At the DFT-r2SCAN level, CdGaAlSTe3 [P1, triclinic] shows an average ε∞ of 7.068 and a mean long-wavelength refractive index of 2.659.